First-principles data

[r²SCAN] Mn₄Bi₃Sb (P6̄m2): largest atomic magnetic moment = 4.10 Bohr magnetons, saturation magnetization = 0.96 T, spin polarization ratio at the Fermi energy (absolute value) = 16 %, energy of the lowest non-ferromagnetic order relative to the ferromagnetic state = 28 meV per magnetic atom
[r²SCAN] NaCe(CO₃)₂ (Pmc2₁) (remark: the magnetic order is undecided): largest atomic magnetic moment = 0.96 Bohr magnetons, saturation magnetization = 0.10 T, energy of the lowest non-ferromagnetic order relative to the ferromagnetic state = 0.0 meV per magnetic atom
[r²SCAN+U] Cd(VO)₂(PO₄)₂ (Fdd2) (remark: the magnetic order is undecided): largest atomic magnetic moment = 0.74 Bohr magnetons, saturation magnetization = 0.14 T, energy of the lowest non-ferromagnetic order relative to the ferromagnetic state = 0.0 meV per magnetic atom
[r²SCAN] MgFeCrO₄ (P4₁22): largest atomic magnetic moment = 3.67 Bohr magnetons, saturation magnetization = 0.33 T, energy of the lowest non-ferromagnetic order relative to the ferromagnetic state = -178 meV per magnetic atom
[r²SCAN+U] CoP₂O₆ (C2) (remark: the magnetic order is undecided): largest atomic magnetic moment = 2.55 Bohr magnetons, saturation magnetization = 0.00 T, energy of the lowest non-ferromagnetic order relative to the ferromagnetic state = 0.0 meV per magnetic atom
[r²SCAN+rVV10] Na₂V₂P₂O (I4/mmm): largest atomic magnetic moment = 1.23 Bohr magnetons, saturation magnetization = 0.00 T, spin polarization ratio at the Fermi energy (absolute value) = 0.0 %, energy of the lowest non-ferromagnetic order relative to the ferromagnetic state = -13 meV per magnetic atom
[r²SCAN+U] orthorhombic CaVO₃ (Pnma): largest atomic magnetic moment = 0.75 Bohr magnetons, saturation magnetization = 0.00 T, energy of the lowest non-ferromagnetic order relative to the ferromagnetic state = -35 meV per magnetic atom
[r²SCAN] K₈Ni₂Se₂Cl₇ (I4/mmm) (remark: the magnetic order is undecided): largest atomic magnetic moment = 0.92 Bohr magnetons, saturation magnetization = 0.05 T, spin polarization ratio at the Fermi energy (absolute value) = 54 %, energy of the lowest non-ferromagnetic order relative to the ferromagnetic state = 0.0 meV per magnetic atom
[r²SCAN+U] Fe(SO4)F2 (P4/n): largest atomic magnetic moment = 3.25 Bohr magnetons, saturation magnetization = 0.00 T, energy of the lowest non-ferromagnetic order relative to the ferromagnetic state = -6.1 meV per magnetic atom
[r²SCAN] Ni2MnReO6 (R3): largest atomic magnetic moment = 2.87 Bohr magnetons, saturation magnetization = 0.23 T, energy of the lowest non-ferromagnetic order relative to the ferromagnetic state = -115 meV per magnetic atom
[r²SCAN] ScOsBe2B2 (Cmmm): largest atomic magnetic moment = 0.24 Bohr magnetons, saturation magnetization = 0.00 T, spin polarization ratio at the Fermi energy (absolute value) = 0.0 %, energy of the lowest non-ferromagnetic order relative to the ferromagnetic state = -3 meV per magnetic atom
[r²SCAN] Ti₂CoB₂ (P4/mbm): largest atomic magnetic moment = 1.30 Bohr magnetons, saturation magnetization = 0.26 T, spin polarization ratio at the Fermi energy (absolute value) = 51 %, energy of the lowest non-ferromagnetic order relative to the ferromagnetic state = 5 meV per magnetic atom
[r²SCAN+rVV10] LaTiI₆ (R3) (remark: the magnetic order is undecided): largest atomic magnetic moment = 0.92 Bohr magnetons, saturation magnetization = 0.04 T, energy of the lowest non-ferromagnetic order relative to the ferromagnetic state = 0.0 meV per magnetic atom
[r²SCAN] Fe2Co3RuGe2 (P-4m2): largest atomic magnetic moment = 3.12 Bohr magnetons, saturation magnetization = 1.33 T, spin polarization ratio at the Fermi energy (absolute value) = 100 %, energy of the lowest non-ferromagnetic order relative to the ferromagnetic state = 230.5 meV per magnetic atom
[PBE] Cs₂LiGdCl₆ double perovskite: largest atomic magnetic moment = 6.88 Bohr magnetons, saturation magnetization = 0.27 T, energy of the lowest non-ferromagnetic order relative to the ferromagnetic state = 0.0 meV per magnetic atom
[r²SCAN] CrVAsO₆ (P312): largest atomic magnetic moment = 2.43 Bohr magnetons, saturation magnetization = 0.00 T, energy of the lowest non-ferromagnetic order relative to the ferromagnetic state = -11.6 meV per magnetic atom
[r²SCAN] VCrRh₆ (P6₃/mmc): largest atomic magnetic moment = 2.49 Bohr magnetons, saturation magnetization = 0.00 T, spin polarization ratio at the Fermi energy (absolute value) = 0.0 %, energy of the lowest non-ferromagnetic order relative to the ferromagnetic state = -31 meV per magnetic atom
[r²SCAN] Li₃Ag₃F₁₃ (P1̄): largest atomic magnetic moment = 0.39 Bohr magnetons, saturation magnetization = 0.05 T, energy of the lowest non-ferromagnetic order relative to the ferromagnetic state = 0.0 meV per magnetic atom
[r²SCAN+U] CoCrO₃ (Pnma): largest atomic magnetic moment = 2.61 Bohr magnetons, saturation magnetization = 0.25 T, spin polarization ratio at the Fermi energy (absolute value) = 100 %, energy of the lowest non-ferromagnetic order relative to the ferromagnetic state = -69 meV per magnetic atom
[PBE] Cs₄CoO₄ (I4̄2m): largest atomic magnetic moment = 2.75 Bohr magnetons, saturation magnetization = 0.00 T, energy of the lowest non-ferromagnetic order relative to the ferromagnetic state = -6.2 meV per magnetic atom
[r²SCAN] MnIrAs (P21/m) (remark: the magnetic order is undecided): largest atomic magnetic moment = 3.88 Bohr magnetons, saturation magnetization = 0.00 T, spin polarization ratio at the Fermi energy (absolute value) = 0.0 %, energy of the lowest non-ferromagnetic order relative to the ferromagnetic state = -1.9 meV per magnetic atom
[r²SCAN] Sr₃Ru₂O₇ (Ccce) (remark: the magnetic order is undecided): largest atomic magnetic moment = 1.12 Bohr magnetons, saturation magnetization = 0.30 T, spin polarization ratio at the Fermi energy (absolute value) = 100 %
[r²SCAN+U+rVV10] CaCrCl₄ (I4/mcm): largest atomic magnetic moment = 3.43 Bohr magnetons, saturation magnetization = 0.00 T, energy of the lowest non-ferromagnetic order relative to the ferromagnetic state = -8 meV per magnetic atom
[PBE] CrSCl (F-43m): largest atomic magnetic moment = 2.72 Bohr magnetons, saturation magnetization = 0.00 T, energy of the lowest non-ferromagnetic order relative to the ferromagnetic state = -6 meV per magnetic atom
[r²SCAN] Cs₃Pd₆S₈ (Amm2): largest atomic magnetic moment = 0.12 Bohr magnetons, saturation magnetization = 0.02 T, spin polarization ratio at the Fermi energy (absolute value) = 83 %, energy of the lowest non-ferromagnetic order relative to the ferromagnetic state = 6 meV per magnetic atom
[r²SCAN+U] Ni12Fe11TiO32 (R3m) (remark: the magnetic order is undecided): largest atomic magnetic moment = 3.94 Bohr magnetons, saturation magnetization = 0.12 T, spin polarization ratio at the Fermi energy (absolute value) = 100 %, energy of the lowest non-ferromagnetic order relative to the ferromagnetic state = -150 meV per magnetic atom
[r²SCAN] TiNbO₄ (Cmmm): largest atomic magnetic moment = 0.28 Bohr magnetons, saturation magnetization = 0.14 T, spin polarization ratio at the Fermi energy (absolute value) = 71 %, energy of the lowest non-ferromagnetic order relative to the ferromagnetic state = 12 meV per magnetic atom
[r²SCAN] Ba₂MnO₂(CO₃) (Pc): largest atomic magnetic moment = 3.95 Bohr magnetons, saturation magnetization = 0.00 T, energy of the lowest non-ferromagnetic order relative to the ferromagnetic state = -71 meV per magnetic atom
[r²SCAN] GaOsO₄ (P4̄2₁m): largest atomic magnetic moment = 1.18 Bohr magnetons, saturation magnetization = 0.00 T, energy of the lowest non-ferromagnetic order relative to the ferromagnetic state = -159.4 meV per magnetic atom
[r²SCAN] Ho₃Hg (Pmc2₁) (remark: 4f moments left out): largest atomic magnetic moment = 0.04 Bohr magnetons, saturation magnetization = 0.02 T, spin polarization ratio at the Fermi energy (absolute value) = 3 %
[r²SCAN] Na6MnO4 (P63mc): largest atomic magnetic moment = 3.81 Bohr magnetons, saturation magnetization = 0.00 T, energy of the lowest non-ferromagnetic order relative to the ferromagnetic state = -1 meV per magnetic atom
[r²SCAN] cubic perovskite BaVO₃: largest atomic magnetic moment = 0.87 Bohr magnetons, saturation magnetization = 0.19 T, spin polarization ratio at the Fermi energy (absolute value) = 100 %, energy of the lowest non-ferromagnetic order relative to the ferromagnetic state = 13 meV per magnetic atom